Al3GaSc2N6 (C2/m, #12), ordered, space group C2/m, 43% unlike pairs / PET-OMAD-S (machine-learned potential) / energy relative to the C2/m order with 57% unlike pairs -20.93 meV/atom